Computed values

crystal, symmetry, system, functional, remark, E_form [eV atom⁻¹]
BaMo2O6, P-31m, -, DFT-HSE06, doubtful: it includes the strain energy of another functional's geometry, -2.24
Ni12Sn3Sb, P4/mmm, -, DFT-PBEsol, -, -0.22
Sc2BiSe, R-3m, -, DFT-HSE06, doubtful: it includes the strain energy of another functional's geometry, -1.27
Bi2Sb2S3Te3, Pm, "sheet, 1 layer", HSE06+D3(BJ), doubtful: it includes the strain energy of another functional's geometry, -0.16